Computed values

niobium metal (Nb) (Fm3̄m) by LDA (remark: doubtful) => near-Fermi-level density of states (DOS, window half-width ≈ 0.2 eV) 1.493 states/eV per atom